compound; symmetry; functional; mean electron effective mass [electron masses]
rhombohedral CuAg3O2; R-3m, #166; DFT (r2SCAN); 1.41
tetragonal HfGeSi4N8; I-4, #82; mBJ; 0.49